Calculated properties

| Crystal | System | Functional | Remark | Common logarithm of the net per-site reaction rate in s⁻¹ at 150 °C, competition from other reactions ignored | Common logarithm of the net per-site reaction rate in s⁻¹ at 250 °C, competition from other reactions ignored | Common logarithm of the net per-site reaction rate in s⁻¹ at 350 °C, competition from other reactions ignored |
|---|---|---|---|---|---|---|
| amorphous SiO2 with 4.1 OH per nm² | reaction O-H* + Ru(cymene)(chd) → O-Ru(cymene)(chd·H)* (Ru(cymene)(chd) = (1,3-cyclohexadiene)(p-cymene)ruthenium) at a full inhibitor layer of acetic acid (bound by AcOH + OH* → C2H3O2* + H2O; 3.4 per nm²), less one molecule per cell,, 1.45 nm² cell, gas at 10 Pa | transition-state theory on r2SCAN+rVV10 | not checked against measurements; an unconfirmed saddle; one patch of a glass that a learned potential made; the product can fall back, so it assumes a further step that takes 1 s; the slab has a lower form; with estimated vibrations | -14.3 | -14.7 | -14.9 |